DFT results

Calculations on rhombohedral Sc3C2 in R-3m (at 5 GPa) with PBEsol yield an electronic DOS in a window of about ±0.2 eV centered on the Fermi energy of 0.420 states/eV per atom. Calculations on hexagonal SrNiO3 in P63/mmc (ε_biax = +0.8% in the (11-20) plane) with PBEsol (remark: doubtful) yield a conduction-band effective mass of 1.24 m_e.